Simulation summary

We ran TM on Ni3Si in No. 221 and found that its volume is 10.4 A^3/atom.
We ran HISS on BaYCuSe3(010) surface in No. 11 (slab thickness = 4.1 Å) and found that its ionisation energy is 5.87 eV.